With DFT (PBE), we obtain for the (0001) surface of WRh3 (P63/mmc) (4.4 Å film) an average distance from each atom to its closest neighbor of 2.524 angstrom, a slab thickness d between the centres of the outermost atoms of 2.172 angstrom and a shortest interatomic distance of 2.524 angstrom.
Calculations on tetragonal Ni4AgCuSb2 (P4/mmm) with DFT-LDA yield a DOS near EF (about ±0.4 eV) of 0.549 states/eV per atom.
Calculations on tetragonal CaPd2Si2 (I4/mmm) with PET-OMAD-S (machine-learned potential) yield a volume of 17 A^3/atom.
Calculations on the (010) surface of orthorhombic TiSe (Pnma) (6.8 Å slab) with DFT (PBEsol) yield a work function of 4.0 eV.
Calculations on a (001) slab of TiSi2 (thickness ≈ 8 Å, Zr substituted for the outermost Ti) with DFT (PBEsol) yield a work function of 3.5 eV.
Calculations on the (010) surface of monoclinic SnGe2STe2 (Cm) (6.3 Å slab) with DFT-LDA (remark: doubtful: it includes the strain energy of another functional's geometry) yield a surface energy σ of 0.5 J/m².
Calculations on an ultrathin sheet of rhombohedral GaSbTe3 (R3m) (2L) with PBEsol+D3(BJ) yield a calculated bandgap of 0.0 eV.
Calculations on the point defect v_In× (next to 1 As and 3 Sb) in monoclinic In4BAs2Sb3 (Cm) (calculated in a cell of 30 atoms) with DFT (PBEsol) yield an average outward displacement of the defect's nearest neighbors of -0.473 angstrom and a maximum change in position of a host atom of 0.486 angstrom.
Calculations on the (001) surface of scheelite-type PbWO4 (I41/a) (11.9 Å film) with MS2 yield a calculated minimum direct band gap of 3.066 eV. In experiments on bulk PbWO4 (scheelite, I41/a), the band gap is 3.9 eV.
Calculations on the (001) surface of Si (9.6 Å slab, dangling bonds saturated with H) with DFT-LDA yield an EA of 4.0 eV.
With DFT (PBEsol), we obtain for GeSi5 (Pm) a calculated widest DOS gap near the Fermi level EF of 0.352 eV and a calculated energy separation between the highest filled and lowest empty states of 0.352 eV.
With DFT (PBE), we obtain for the (001) surface of FeB-type YNi (11.0 Å slab) a calculated bandgap of 0.0 eV.
Calculations on the point defect Si_Cu× in tetragonal ZrCuSiAs (P4/nmm) (32-atom supercell, elemental reference states) with optB86b-vdW (remark: doubtful: it includes the strain energy of another functional's geometry) yield a ΔEf of 2.1 eV.
Calculations on orthorhombic In2GaPAs2 (Imm2) with r²SCANh (remark: doubtful: the step to a band edge, which was taken from another method's bands, may not hold here) yield a calculated widest DOS gap near the Fermi level EF of 0.685 eV and a calculated energy separation between the highest filled and lowest empty states of 0.685 eV.
Calculations on the (100) surface of CaCdF4 (C2/m) (12.5 Å film) with HSE06@PBE yield an EA of 3.2 eV.
With DFT (PBEsol), we obtain for the (110) surface of tetragonal KBiS2 (P4/mmm) (14.8 Å slab) (remark: doubtful: the reference from which the result counts may be unsound) a surface energy σ of 0.1 J/m².
Calculations on orthorhombic TiAl (Pmmm) with AM05 yield a calculated bandgap of 0.0 eV. Experiment gives TiAl (phase not stated) a band gap of 0 eV (metallic, no gap).
With DFT (PBE), we obtain for the (010) surface of orthorhombic Zn2SnO4 (Pbam) (4.9 Å slab) an ionization potential (IP) of 6.1 eV. Experimentally, Zn2SnO4 (Fd-3m) has an ionisation energy of 7.94 eV.
Calculations on orthorhombic TiSnO4 (Cmmm) with AM05 yield a calculated minimum direct band gap of 1.548 eV.
With DFT (PBE), we obtain for trigonal NiSi2 (P-3m1) a ΔHf of -0.1 eV/atom. As measured, NiSi2 (Fm-3m) has a formation enthalpy of -85.8 kJ/mol.
Calculations on hexagonal SiPb (P63mc) with DFT (PBE) yield a volume of 31 A^3/atom.
With r2SCAN meta-GGA, we obtain for the (100) surface of orthorhombic ordered In0.8Ga0.2Sb (Imm2) (4.6 Å slab) an ionization potential (IP) of 5.0 eV.
With r²SCAN+D4, we obtain for the point defect F_O (6-fold site) in trigonal Mg2H2O3 (P-3m1) (1 in every 12 substituted) a calculated widest DOS gap near the Fermi level EF of 3.553 eV and a calculated energy separation between the highest filled and lowest empty states of 0.000 eV.
With DFT (PBE), we obtain for the (11-20) surface of rhombohedral GaAlNP (R3m) (3.5 Å slab) an ionization potential (IP) of 5.8 eV.
Calculations on an ultrathin sheet of trigonal In2S3 (P-3m1) (3L) with HSE06@PBE yield an EA of 5.8 eV.
Calculations on the (110) surface of orthorhombic V3GeN (Cmcm) (5.7 Å slab) with DFT (PBEsol) yield a DOS near EF (about ±0.2 eV) of 0.849 states/eV per atom.
With DFT (PBE), we obtain for trigonal CrFeTe2 (P-3m1) a total magnetic moment per atom of 1.0 μ_B/atom.
Calculations on the point defect v_In× (site 3 of 3) in trigonal ordered In0.5Ga0.5As (P3m1) (calculated in a cell of 36 atoms) with DFT (PBEsol) (remark: doubtful: the moment doesn't fit the electron count, so bands are partly filled on this k-mesh) yield a net spin magnetic moment per cell of 0.556 μB and a largest atomic spin magnetic moment of 0.113 μB.
With DFT (PBEsol), we obtain for the (11-20) surface of O3-type NaCrS2 (R-3m) (7.1 Å film) an EA of 3.9 eV.
With r2SCAN meta-GGA, we obtain for the point defect Pb_Sc in orthorhombic ScCuSTe (Pmm2) (1 in every 8 substituted) a substitution energy E_sub of 4.2 eV.
With DFT (PBEsol), we obtain for the point defect N_O (site 2 of 6) in orthorhombic Pb3ZrTi2O9 (Pmm2) (dopant: N, 11.1%) a lattice parameter a of 3.941 angstrom, a cell length b of 12.05 angstrom, a cell parameter along the c axis of 4.215 angstrom, a mean dopant–neighbour distance over the 2 closest atoms of 2.134 angstrom and a volume change per atom of 0.292 %.
With r2SCAN meta-GGA, we obtain for a neutral Nb vacancy in Nb2InC MAX phase (P63/mmc) (32-atom cell) a DOS near EF (about ±0.4 eV) of 0.437 states/eV per atom.